Computed values

PBEsol on HSE06 geometries gives the Sn_Ga-V_Ga complex in cubic GaAs (charge 0, spin 1, about Cs symmetry, nucleus: As with 4 Ga at 2.45 to 2.47 Å, 7.87 Å from the atom with the most spin, mean of 2 alike) (remark: probably depends on the cell's size) a ⁷⁵As nuclear quadrupole coupling constant of 11.1 MHz and an integrated spin magnetization in the atom's Voronoi volume of 0.039 electrons.